Relaxed structures from a DFT study of a Si vacancy near the interface of ZrO2/SiO2 on Si(001)

They can include metastable forms and reference structures, such as a clean host or a free molecule. Learned potentials proposed many of the starting structures, and made any amorphous part.

A periodic cell (H4O130Si121Zr33, charge -2), relaxed in r2SCAN:
288
Lattice="10.8885 0 0 0 10.8885 0 1.0815 -0.3679 38.1182" pbc="T T T"
O 2.817 2.754 0.128
O 8.278 8.138 0.187
Si 4.001 3.872 0.311
Si 9.424 9.292 0.302
Si 1.562 1.754 0.444
Si 1.962 7.067 0.421
Si 7.165 6.998 0.525
Si 4.053 9.406 0.46
Si 7.47 1.824 0.609
Si 9.139 3.604 0.643
Si 0.198 8.17 1.587
Si 2.783 0.076 1.656
Si 5.628 2.805 1.693
Si 8.438 0.044 1.752
Si 8.267 5.416 1.834
Si 2.995 5.479 1.753
Si 5.593 8.217 1.775
Si 0.067 2.786 1.878
Si 4.218 1.408 3.027
Si 1.479 9.562 3.049
Si 1.519 4.18 3.109
Si 9.733 6.828 3.051
Si 6.984 9.603 3.09
Si 9.739 1.326 3.231
Si 6.88 4.14 3.202
Si 4.302 6.827 3.168
Si 5.58 0.059 4.436
Si 2.87 2.762 4.438
Si 2.87 8.216 4.427
Si 8.352 8.207 4.428
Si 0.199 -0.019 4.548
Si 8.3 2.737 4.485
Si 0.17 5.514 4.481
Si 5.605 5.507 4.593
Si 6.934 1.396 5.84
Si 4.215 4.101 5.849
Si 9.682 4.127 5.825
Si 1.521 6.875 5.824
Si 4.229 9.575 5.816
Si 1.529 1.405 5.864
Si 7.005 6.896 5.879
Si 9.671 9.545 5.867
Si 2.894 0.047 7.215
Si 8.298 0.043 7.211
Si 10.997 2.748 7.224
Si 5.593 2.755 7.207
Si 2.867 5.495 7.168
Si 8.346 5.491 7.213
Si 11.044 8.192 7.211
Si 5.62 8.274 7.231
Si 1.511 4.139 8.52
Si 4.245 6.843 8.525
Si 4.278 1.37 8.586
Si 9.562 1.437 8.634
Si 6.982 4.111 8.554
Si 9.69 6.86 8.597
Si 1.498 9.566 8.562
Si 6.931 9.68 8.658
Si 2.924 2.807 9.85
Si 10.97 0.025 9.896
Si 5.597 5.459 9.879
Si 11.064 5.466 9.913
Si 2.908 8.201 9.893
Si 8.302 8.244 9.938
Si 5.691 0.246 10.117
Si 8.1 2.708 10.09
Si 1.552 1.383 11.106
Si 9.653 4.081 11.184
Si 1.588 6.797 11.243
Si 4.344 9.548 11.194
Si 4.487 3.904 11.254
Si 6.966 6.81 11.253
Si 9.565 9.655 11.355
Si 6.336 1.995 12.097
Si 2.965 0.065 12.428
Si 11.037 2.657 12.45
Si 3.055 5.395 12.569
Si 8.343 5.438 12.583
Si 11.059 8.193 12.576
Si 5.662 8.18 12.658
Si 8.127 0.151 12.831
Si 1.579 3.992 13.71
Si 1.682 9.535 13.739
Si 4.514 1.259 13.761
Si 7.056 3.882 13.826
Si 9.757 6.784 13.927
Si 9.822 1.311 13.995
Si 4.291 6.81 14.048
Si 6.996 9.443 14.229
Si 2.797 2.451 14.963
Si 0.653 0.16 15.147
Si 11.006 5.174 15.071
Si 8.79 3.017 15.18
Si 5.936 5.56 15.204
Si 3.285 8.666 15.211
Si 5.04 10.335 15.233
O 1.788 1.28 15.53
Si 8.235 7.745 15.453
O 9.909 4.11 15.749
O 7.136 6.563 15.709
H 0.894 5.838 16.148
O 3.146 3.246 16.365
O 8.149 2.293 16.52
H 5.232 -0.091 16.645
O 11.265 10.287 16.597
O 5.263 5.173 16.662
O 2.477 8.566 16.692
O 8.862 8.008 16.983
Si 1.305 9.326 17.523
Si 2.644 3.322 17.889
O 1.126 3.937 18.048
O 10.081 5.885 18.04
Si 7.93 2.684 18.051
Si 5.356 4.579 18.136
O 6.521 3.463 18.196
Si 9.789 7.472 18.196
O 11.203 8.252 18.233
O 2.689 1.848 18.546
O 9.3 3.425 18.563
O 3.85 4.16 18.617
Si 10.572 4.455 18.628
O 2.01 10.184 18.719
O 7.642 1.376 18.941
O 5.898 5.599 19.3
Si 2.093 0.708 19.494
O 9.03 7.71 19.658
O 0.588 1.207 19.899
O 6.697 10.052 20.011
O 10.814 4.697 20.22
Si 7.595 0.506 20.275
O 9.163 0.17 20.582
Si 6.385 5.176 20.789
O 2.97 0.557 20.853
Si 10.447 0.98 21.095
O 7.849 4.552 21.071
Si 9.219 7.97 21.243
Zr 5.992 8.766 21.309
O 5.318 4.124 21.46
O 6.362 6.623 21.548
O 7.081 1.214 21.636
O 10.387 8.934 21.637
O 3.283 5.722 21.733
Zr 9.759 4.44 21.794
O 10.069 2.37 21.916
O 4.142 8.203 21.965
O 9.364 6.567 22.11
O 7.867 8.542 22.058
O 2.871 3.119 22.179
Si 3.929 4.324 22.229
O 1.551 7.624 22.239
O 11.156 0.267 22.378
Si 3.028 7.138 22.453
O 5.393 10.259 22.598
Zr 3.16 0.997 22.765
O 11.313 4.779 23.182
Zr 0.705 9.195 23.184
O 2.606 9.926 23.344
Zr 7.595 6.588 23.356
Zr 6.608 0.839 23.542
O 4.907 1.92 23.619
O 1.648 1.793 23.824
O 3.895 4.533 23.896
O 6.479 4.972 23.916
Zr 10.462 1.522 24.006
O 8.438 1.967 24.049
O 8.874 4.839 23.986
O 3.352 7.152 24.121
O 5.9 7.579 24.111
Zr 1.876 3.81 24.206
Zr 4.46 9.173 24.188
Zr 10.435 5.997 24.788
O 8.728 7.428 24.834
O 11.471 7.815 24.767
O 10.653 10.591 24.813
O 6.263 10.128 24.929
Zr 7.543 3.591 25.119
Zr 5.042 5.905 25.077
O 3.744 0.287 25.163
O 10.998 3.065 25.318
O 1.391 5.448 25.537
O 6.601 1.66 25.593
Zr 4.544 2.182 25.773
O 2.725 3.017 25.985
O 5.611 3.992 26.057
Zr 2.148 7.287 26.119
O 3.736 8.725 26.113
O 6.705 6.267 26.433
O 3.767 5.993 26.628
O 8.608 9.754 26.593
O 9.793 5.988 26.68
Zr 6.809 -0.229 26.822
Zr 8.31 7.577 26.848
Zr 10.529 10.395 26.892
O 1.49 0.771 26.986
O 8.016 3.735 27.03
O 1.307 9.115 26.989
Zr 3.06 10.446 27.002
O 9.94 1.447 27.136
Zr 0.953 2.723 27.225
O 4.742 0.883 27.448
O 6.48 8.839 27.677
Zr 6.513 4.897 28.008
O 9.998 7.958 28.099
O 1.876 6.836 28.176
O 7.287 1.12 28.297
O 10.411 3.922 28.312
O 2.259 3.746 28.443
Zr 8.914 2.473 28.539
O 4.909 3.68 28.611
Zr 3.377 5.452 28.638
O 8.045 6.181 28.662
Zr 9.983 5.875 28.863
O 5.221 6.396 28.985
O 2.836 9.645 28.996
O 10.627 10.334 29.014
Zr 0.859 8.518 29.118
Zr 5.611 1.856 29.342
O 0.868 1.876 29.518
O 7.31 3.45 29.548
Zr 5.778 8.338 29.531
O 5.417 10.513 29.834
O 3.71 1.501 30.012
O 11.048 6.976 30.263
Zr 2.329 2.96 30.361
O 9.24 1.846 30.451
O 2.85 5.114 30.523
O 7.393 8.224 30.541
Zr 3.588 10.356 30.682
Zr 10.884 0.482 30.759
O 9.558 4.648 30.904
O 0.979 9.383 31.041
O 4.438 8.488 31.08
O 5.842 2.496 31.413
Zr 7.92 3.247 31.572
O 1.946 0.893 31.78
O 1.047 3.681 31.865
Si 10.573 4.513 32.145
Si 7.703 8.415 32.117
O 3.519 3.394 32.225
O 7.064 4.95 32.244
Zr 11.17 7.912 32.338
O 2.416 7.226 32.442
O 9.169 7.867 32.38
O 9.868 0.065 32.468
O 7.443 9.958 32.507
Si 4.834 2.605 32.693
Zr 2.521 5.188 32.66
O 7.812 1.707 32.812
O 11.223 5.841 32.786
O 6.51 7.592 32.939
O 3.176 9.855 32.889
Si 8.398 0.243 33.123
O 4.253 1.126 33.065
Si 2.734 0.5 33.172
O 4.731 5.948 33.16
Zr 4.071 7.981 33.178
O 9.75 3.623 33.262
Si 6.379 5.943 33.286
O 5.431 3.321 34.031
O 11.172 8.748 34.137
O 1.904 0.804 34.488
O 2.41 5.227 34.62
O 8.246 0.079 34.744
O 7.187 5.835 34.694
Si 9.968 3.46 34.926
O 3.393 7.626 35.02
O 11.493 2.901 35.255
O 8.765 2.527 35.427
O 9.231 7.485 35.423
O 3.467 2.555 35.495
O 9.627 4.934 35.481
Si 1.938 1.968 35.636
Si 5.095 2.81 35.569
Si 10.721 8.165 35.576
O 6.18 1.578 35.697
Si 8.469 6.075 35.682
Si 2.41 6.471 35.661
Si 7.794 1.26 35.761
O 11.79 7 35.913
O 5.417 3.814 36.808
O 10.777 9.243 36.809
O 1.844 1.276 37.09
O 2.827 5.906 37.118
O 7.836 6.015 37.169
O 8.136 0.816 37.258
H 10.684 3.64 37.415
H 5.775 9.611 37.359
O 4.053 7.904 38.078

A periodic cell (H4O130Si121Zr33, charge -2), relaxed in r2SCAN:
288
Lattice="10.8885 0 0 0 10.8885 0 1.0815 -0.3679 38.1182" pbc="T T T"
O 2.877 2.668 0.161
O 8.343 8.045 0.23
Si 4.052 3.798 0.322
Si 9.475 9.214 0.316
Si 1.609 1.679 0.446
Si 2.017 6.995 0.411
Si 7.213 6.916 0.542
Si 4.122 9.327 0.484
Si 7.521 1.739 0.603
Si 9.194 3.516 0.657
Si 0.258 8.086 1.593
Si 2.836 -0.008 1.667
Si 5.686 2.714 1.697
Si 8.315 5.319 1.849
Si 3.037 5.4 1.757
Si 5.649 8.13 1.807
Si 8.487 10.846 1.762
Si 0.119 2.696 1.899
Si 4.288 1.312 3.035
Si 1.58 4.089 3.124
Si 9.801 6.726 3.054
Si 1.546 9.463 3.061
Si 7.051 9.505 3.113
Si 9.798 1.224 3.246
Si 6.941 4.023 3.219
Si 4.352 6.73 3.185
Si 2.946 2.671 4.441
Si 8.421 8.092 4.436
Si 8.364 2.623 4.514
Si 0.233 5.418 4.504
Si 2.927 8.116 4.457
Si 5.645 10.844 4.455
Si 5.656 5.387 4.594
Si 0.265 10.764 4.558
Si 9.75 4.019 5.844
Si 4.304 9.465 5.841
Si 1.621 1.301 5.853
Si 7.004 1.269 5.875
Si 4.273 4.001 5.879
Si 1.589 6.765 5.867
Si 7.073 6.752 5.868
Si 9.752 9.418 5.871
Si 2.968 -0.05 7.231
Si 0.228 2.654 7.207
Si 5.662 2.651 7.224
Si 2.937 5.389 7.229
Si 8.405 5.37 7.241
Si 0.213 8.076 7.249
Si 5.683 8.1 7.215
Si 8.374 10.768 7.226
Si 4.335 1.299 8.609
Si 9.726 1.286 8.556
Si 1.576 4.034 8.584
Si 7.027 3.999 8.598
Si 4.339 6.72 8.595
Si 9.743 6.728 8.637
Si 7.042 9.404 8.635
Si 1.584 9.457 8.57
Si 11.068 -0.094 9.907
Si 2.99 2.721 9.934
Si 2.974 8.11 9.922
Si 5.728 -0.056 9.95
Si 8.36 2.607 9.959
Si 5.686 5.344 9.992
Si 11.102 5.366 9.974
Si 8.353 8.005 10.07
Si 1.614 1.28 11.146
Si 9.715 3.984 11.301
Si 1.599 6.765 11.279
Si 4.394 9.437 11.268
Si 9.694 9.482 11.349
Si 6.975 1.323 11.405
Si 4.384 3.987 11.403
Si 7.04 6.546 11.518
Si 3.04 0.03 12.486
Si 11.123 2.575 12.496
Si 3.005 5.47 12.637
Si 11.122 8.14 12.631
Si 5.687 8.071 12.72
Si 8.314 -0.079 12.781
Si 5.878 2.842 12.881
Si 8.387 5.052 12.963
Si 1.581 4.011 13.75
Si 1.611 9.643 13.786
Si 4.37 1.331 13.951
Si 9.707 1.401 13.998
Si 9.772 6.759 13.95
Si 4.183 6.923 14.123
Si 6.97 9.405 14.225
Si 8.736 3.359 14.982
Si 2.692 2.498 15.101
Si 11.079 5.247 15.118
Si 0.516 0.262 15.209
Si 3.211 8.804 15.261
Si 5.07 10.384 15.285
Si 5.741 5.577 15.358
Si 8.192 7.703 15.443
O 7.098 6.503 15.634
O 1.599 1.4 15.66
O 9.966 4.166 15.746
H 1.012 5.844 16.198
O 7.844 2.792 16.266
O 3.1 3.329 16.456
O 11.151 10.307 16.604
H 5.366 -0.106 16.695
O 2.424 8.661 16.739
O 5.063 5.566 16.879
O 8.779 8.027 16.968
Si 1.218 9.391 17.558
Si 7.743 2.869 17.89
Si 2.558 3.395 17.974
O 10.027 5.934 17.981
O 1.016 3.947 18.056
O 6.343 3.628 18.182
Si 5.194 4.766 18.25
Si 9.714 7.508 18.188
O 11.123 8.298 18.236
O 9.159 3.497 18.429
O 2.66 1.913 18.597
Si 10.453 4.49 18.588
O 7.508 1.484 18.714
O 3.706 4.285 18.725
O 1.904 10.271 18.739
O 5.792 5.725 19.421
Si 2.036 0.78 19.542
O 8.941 7.728 19.635
O 11.44 1.32 19.937
O 6.641 10.156 19.906
Si 7.501 0.652 20.11
O 10.668 4.729 20.176
O 9.081 0.344 20.409
O 2.915 0.597 20.885
Si 6.342 5.262 20.87
Si 10.342 1.081 21.071
O 7.806 4.627 21.084
Si 9.179 8.04 21.213
Zr 5.977 8.868 21.243
O 7.002 1.334 21.498
O 5.298 4.181 21.519
O 10.389 8.983 21.514
O 6.345 6.714 21.614
O 3.274 5.785 21.742
Zr 9.706 4.521 21.82
O 10.002 2.464 21.909
O 4.142 8.273 21.966
O 7.844 8.663 22.012
O 9.32 6.661 22.117
O 2.833 3.189 22.195
O 1.542 7.695 22.198
Si 3.899 4.386 22.264
O 10.952 0.305 22.368
Si 3.016 7.21 22.442
O 5.395 10.325 22.529
Zr 3.137 1.066 22.8
Zr 0.66 9.251 23.129
O 11.282 4.865 23.171
O 2.544 9.989 23.314
Zr 6.592 0.937 23.447
Zr 7.564 6.688 23.39
O 4.909 2.009 23.57
O 1.56 1.841 23.773
O 3.857 4.593 23.925
O 6.45 5.056 23.921
Zr 10.399 1.569 24.008
O 8.385 2.049 23.996
O 8.839 4.923 23.991
O 3.329 7.221 24.107
Zr 1.828 3.859 24.198
O 5.881 7.661 24.161
Zr 4.442 9.251 24.152
O 11.452 7.877 24.723
Zr 10.412 6.065 24.789
O 8.721 7.519 24.849
O 10.627 10.639 24.809
O 6.243 10.226 24.863
O 3.711 0.367 25.087
Zr 7.497 3.659 25.117
Zr 5.016 5.98 25.088
O 10.954 3.135 25.306
O 1.367 5.516 25.528
O 6.573 1.735 25.557
Zr 4.511 2.249 25.726
O 2.672 3.067 25.97
O 5.58 4.069 26.073
Zr 2.125 7.36 26.094
O 3.719 8.8 26.078
O 6.696 6.32 26.439
O 3.737 6.073 26.628
O 8.578 9.817 26.584
O 9.775 6.048 26.683
Zr 6.76 -0.166 26.769
Zr 8.283 7.648 26.856
Zr 10.502 10.441 26.874
O 1.459 0.826 26.975
O 7.993 3.785 27.024
O 1.282 9.165 26.97
Zr 3.045 10.52 26.965
O 9.916 1.499 27.111
Zr 0.925 2.777 27.205
O 4.741 0.917 27.412
O 6.463 8.892 27.655
Zr 6.492 4.944 28.011
O 9.972 8.019 28.1
O 1.841 6.886 28.162
O 7.27 1.166 28.263
O 10.385 3.966 28.309
O 2.234 3.803 28.43
Zr 8.888 2.512 28.517
O 4.882 3.737 28.634
Zr 3.351 5.509 28.623
O 8.029 6.223 28.673
Zr 9.966 5.922 28.845
O 5.199 6.45 28.974
O 2.82 9.689 28.965
O 10.621 10.384 29.007
Zr 0.845 8.564 29.099
Zr 5.595 1.89 29.306
O 0.862 1.925 29.519
O 7.293 3.484 29.543
Zr 5.774 8.388 29.51
O 5.401 10.544 29.819
O 3.697 1.527 29.989
Zr 2.337 3.002 30.335
O 11.028 7.021 30.258
O 9.222 1.868 30.435
O 2.837 5.16 30.516
O 7.385 8.253 30.533
Zr 10.881 0.522 30.741
Zr 3.567 10.381 30.657
O 9.554 4.654 30.929
O 0.99 9.414 31.028
O 4.432 8.518 31.07
O 5.851 2.496 31.407
Zr 7.918 3.258 31.555
O 1.95 0.915 31.777
O 1.064 3.703 31.863
Si 7.702 8.443 32.105
O 3.542 3.427 32.205
Si 10.584 4.523 32.155
O 7.074 4.959 32.257
Zr 11.17 7.933 32.313
O 2.418 7.248 32.44
O 9.17 7.903 32.379
O 9.876 0.079 32.454
O 7.438 9.986 32.494
Zr 2.529 5.209 32.639
Si 4.843 2.62 32.682
O 7.831 1.734 32.828
O 11.227 5.862 32.782
O 6.523 7.612 32.942
O 3.18 9.872 32.888
Si 8.407 0.26 33.108
O 4.25 1.151 33.072
Si 2.737 0.516 33.163
O 4.744 5.968 33.158
Zr 4.076 8.002 33.158
O 9.793 3.62 33.288
Si 6.39 5.964 33.287
O 5.44 3.318 34.037
O 11.186 8.729 34.146
O 1.916 0.806 34.49
O 2.429 5.215 34.607
O 8.276 0.069 34.731
O 7.198 5.846 34.702
Si 10.001 3.448 34.941
O 3.411 7.624 35.02
O 11.524 2.894 35.299
O 3.497 2.535 35.53
O 8.81 2.505 35.46
O 9.643 4.914 35.511
O 9.252 7.464 35.452
Si 1.966 1.951 35.649
Si 5.125 2.788 35.567
Si 2.441 6.455 35.646
Si 10.749 8.134 35.577
O 6.218 1.563 35.7
Si 8.485 6.056 35.689
Si 7.831 1.238 35.757
O 11.821 6.976 35.928
O 5.452 3.768 36.831
O 10.805 9.195 36.835
O 1.885 1.234 37.101
O 2.869 5.868 37.1
O 7.856 5.975 37.184
O 8.171 0.76 37.252
H 10.754 3.569 37.443
H 5.861 9.533 37.394
O 4.129 7.824 38.101

A periodic cell (H4O130Si121Zr33, charge -1, net moment 1 μB), relaxed in r2SCAN:
288
Lattice="10.8885 0 0 0 10.8885 0 1.0815 -0.3679 38.1182" pbc="T T T"
O 2.876 2.659 0.156
O 8.342 8.035 0.227
Si 4.05 3.789 0.324
Si 9.472 9.205 0.32
Si 1.607 1.672 0.445
Si 2.014 6.987 0.415
Si 7.211 6.908 0.542
Si 4.119 9.319 0.481
Si 7.519 1.733 0.604
Si 9.192 3.508 0.657
Si 0.255 8.078 1.596
Si 2.832 -0.017 1.665
Si 5.683 2.705 1.699
Si 3.034 5.391 1.758
Si 5.646 8.121 1.805
Si 8.482 10.838 1.763
Si 0.116 2.688 1.898
Si 8.312 5.311 1.85
Si 4.284 1.302 3.035
Si 1.576 4.08 3.123
Si 9.798 6.717 3.055
Si 1.543 9.455 3.061
Si 7.047 9.496 3.112
Si 9.795 1.216 3.245
Si 6.937 4.015 3.22
Si 4.35 6.721 3.184
Si 2.942 2.661 4.44
Si 8.416 8.084 4.435
Si 8.36 2.613 4.513
Si 0.23 5.408 4.503
Si 2.923 8.105 4.456
Si 5.641 10.834 4.454
Si 5.651 5.378 4.594
Si 0.261 10.756 4.557
Si 9.746 4.009 5.842
Si 4.301 9.454 5.839
Si 1.615 1.293 5.852
Si 7 1.258 5.874
Si 4.266 3.993 5.88
Si 7.069 6.744 5.868
Si 1.585 6.755 5.865
Si 9.747 9.409 5.87
Si 2.963 -0.062 7.226
Si 0.222 2.645 7.205
Si 5.657 2.641 7.22
Si 2.93 5.38 7.23
Si 8.401 5.361 7.239
Si 0.21 8.067 7.246
Si 5.678 8.09 7.216
Si 8.37 10.759 7.226
Si 4.33 1.287 8.602
Si 9.724 1.277 8.555
Si 1.567 4.023 8.584
Si 7.023 3.989 8.59
Si 4.334 6.709 8.595
Si 9.742 6.717 8.634
Si 1.581 9.446 8.566
Si 7.038 9.392 8.636
Si 5.722 -0.066 9.946
Si 2.984 2.707 9.924
Si 2.969 8.099 9.921
Si 11.066 10.783 9.903
Si 8.355 2.6 9.954
Si 5.682 5.329 9.989
Si 11.093 5.355 9.978
Si 8.355 7.992 10.07
Si 1.609 1.27 11.141
Si 9.7 3.976 11.308
Si 1.594 6.755 11.28
Si 4.385 9.433 11.265
Si 9.696 9.471 11.346
Si 6.971 1.313 11.394
Si 4.386 3.959 11.392
Si 7.039 6.53 11.512
Si 3.03 0.021 12.487
Si 11.12 2.566 12.493
Si 3.005 5.443 12.623
Si 11.121 8.131 12.635
Si 5.699 8.071 12.708
Si 8.318 -0.079 12.771
Si 5.873 2.807 12.87
Si 8.392 5.061 12.983
Si 1.576 4.001 13.749
Si 1.611 9.629 13.791
Si 4.361 1.317 13.949
Si 9.711 1.391 13.997
Si 9.776 6.764 13.97
Si 4.178 6.918 14.092
Si 6.978 9.412 14.215
Si 8.745 3.351 14.972
Si 2.688 2.491 15.103
Si 11.083 5.242 15.123
Si 0.519 0.254 15.216
Si 3.216 8.793 15.267
Si 5.076 10.376 15.286
Si 5.717 5.716 15.416
Si 8.21 7.744 15.456
O 1.6 1.393 15.672
O 9.971 4.156 15.745
O 7.095 6.563 15.704
H 1.02 5.834 16.203
O 7.828 2.812 16.251
O 3.1 3.336 16.451
O 11.156 10.296 16.61
H 5.368 -0.121 16.698
O 2.436 8.656 16.746
O 5.017 5.613 16.902
O 8.802 8.075 16.975
Si 1.228 9.386 17.563
Si 7.729 2.891 17.876
Si 2.547 3.405 17.966
O 1.005 3.956 18.047
O 10.011 5.949 17.971
O 6.327 3.657 18.149
Si 9.722 7.526 18.193
Si 5.174 4.783 18.259
O 11.142 8.293 18.254
O 9.145 3.513 18.418
O 2.652 1.923 18.591
Si 10.441 4.504 18.574
O 7.485 1.517 18.722
O 3.69 4.295 18.729
O 1.913 10.274 18.738
O 5.784 5.738 19.425
Si 2.028 0.788 19.529
O 8.944 7.747 19.639
O 11.431 1.322 19.928
O 6.625 10.186 19.921
Si 7.487 0.685 20.117
O 10.66 4.742 20.163
O 9.065 0.372 20.42
O 2.911 0.609 20.874
Si 6.341 5.281 20.873
Si 10.34 1.097 21.069
O 7.805 4.646 21.086
Si 9.178 8.059 21.216
Zr 5.976 8.893 21.254
O 6.984 1.36 21.511
O 5.298 4.197 21.52
O 10.383 9.005 21.526
O 6.346 6.736 21.612
O 3.272 5.809 21.722
Zr 9.709 4.539 21.811
O 10.006 2.481 21.91
O 4.147 8.293 21.976
O 7.841 8.684 22.017
O 9.319 6.679 22.118
O 2.835 3.204 22.186
Si 3.893 4.409 22.249
O 1.544 7.717 22.197
O 10.962 0.324 22.364
Si 3.016 7.227 22.438
O 5.363 10.363 22.547
Zr 3.133 1.075 22.775
Zr 0.661 9.267 23.134
O 11.286 4.876 23.168
O 2.549 10.009 23.321
Zr 7.568 6.699 23.389
Zr 6.578 0.959 23.456
O 4.876 2.014 23.605
O 1.578 1.851 23.767
O 3.848 4.625 23.907
O 6.456 5.067 23.914
Zr 10.406 1.582 24.003
O 8.388 2.056 24
O 8.845 4.932 23.988
O 3.331 7.236 24.105
Zr 1.831 3.874 24.191
O 5.883 7.674 24.166
Zr 4.445 9.255 24.158
O 11.457 7.885 24.726
O 10.633 -0.236 24.805
Zr 10.414 6.076 24.788
O 8.725 7.523 24.852
O 6.251 10.238 24.862
O 3.717 0.36 25.128
Zr 7.511 3.675 25.116
Zr 5.018 5.983 25.08
O 10.97 3.136 25.304
O 1.371 5.518 25.526
O 6.578 1.741 25.56
Zr 4.535 2.248 25.771
O 2.699 3.061 25.948
O 5.582 4.06 26.046
Zr 2.13 7.358 26.093
O 3.721 8.802 26.082
O 6.705 6.307 26.435
O 3.744 6.069 26.62
O 8.595 9.812 26.583
O 9.778 6.044 26.681
Zr 6.8 -0.172 26.77
Zr 8.293 7.635 26.862
Zr 10.518 10.447 26.876
O 1.476 0.824 26.969
O 7.995 3.781 27.026
O 1.291 9.164 26.974
Zr 3.045 10.503 26.989
O 9.926 1.499 27.111
Zr 0.935 2.776 27.207
O 4.722 0.927 27.42
O 6.464 8.899 27.648
Zr 6.502 4.943 28.016
O 9.976 8.006 28.108
O 1.856 6.887 28.16
O 7.268 1.166 28.259
O 10.395 3.962 28.304
O 2.253 3.79 28.418
Zr 8.9 2.51 28.527
O 4.904 3.705 28.599
Zr 3.352 5.507 28.621
O 8.032 6.219 28.674
Zr 9.971 5.914 28.86
O 5.204 6.439 28.968
O 2.83 9.689 28.974
O 10.628 10.38 29
Zr 0.847 8.558 29.108
Zr 5.609 1.889 29.337
O 0.868 1.92 29.51
O 7.305 3.482 29.549
Zr 5.774 8.385 29.513
O 5.41 10.546 29.818
O 3.708 1.529 30
Zr 2.337 2.997 30.339
O 11.044 7.008 30.256
O 9.231 1.864 30.434
O 2.847 5.147 30.507
O 7.385 8.246 30.529
Zr 10.888 0.516 30.745
Zr 3.581 10.382 30.671
O 9.564 4.657 30.919
O 0.984 9.409 31.029
O 4.441 8.518 31.067
O 5.856 2.499 31.412
Zr 7.929 3.26 31.57
O 1.95 0.912 31.774
O 1.066 3.703 31.861
Si 7.705 8.436 32.103
O 3.543 3.423 32.204
Si 10.588 4.525 32.153
O 7.076 4.958 32.255
Zr 11.174 7.932 32.328
O 2.425 7.245 32.437
O 9.175 7.895 32.367
O 9.879 0.075 32.451
O 7.444 9.981 32.486
Zr 2.536 5.206 32.646
Si 4.843 2.617 32.688
O 7.833 1.725 32.821
O 11.232 5.86 32.783
O 6.525 7.608 32.939
O 3.178 9.867 32.882
Si 8.41 0.253 33.108
O 4.251 1.142 33.059
Si 2.735 0.512 33.164
O 4.745 5.965 33.156
Zr 4.078 7.997 33.171
O 9.787 3.619 33.276
Si 6.392 5.96 33.289
O 5.441 3.313 34.039
O 11.183 8.728 34.15
O 1.914 0.8 34.489
O 2.431 5.211 34.606
O 8.275 0.061 34.728
O 7.197 5.841 34.702
Si 9.998 3.442 34.936
O 3.41 7.616 35.02
O 11.522 2.89 35.286
O 8.806 2.498 35.447
O 9.25 7.459 35.449
O 3.495 2.529 35.522
O 9.642 4.909 35.5
Si 1.964 1.947 35.648
Si 5.124 2.78 35.571
Si 10.745 8.13 35.583
O 6.216 1.554 35.695
Si 8.484 6.05 35.69
Si 2.438 6.448 35.652
Si 7.83 1.231 35.756
O 11.817 6.969 35.922
O 5.451 3.761 36.833
O 10.804 9.189 36.839
O 1.881 1.231 37.099
O 2.865 5.86 37.102
O 8.172 0.757 37.249
O 7.857 5.965 37.184
H 10.746 3.561 37.439
H 5.857 9.524 37.391
O 4.125 7.816 38.099
